{"compound": "bare MgO(100) surface", "system": "surface Mg atom (bonded to 5 O, and to N of the adsorbate; 0.2 Å above the adsorbate-free surface's top heavy atom; one of 3 alike) beside intact adsorbed Sn(NMe2)4, adsorption density 0.71 nm⁻²", "method": "PBEsol ΔSCF on r2SCAN+rVV10 geometries", "remark": "its lab check passed, but had no case like this", "core-level Mg 2p3/2 binding-energy shift (relative to the substrate's own line) [eV]": 0.33}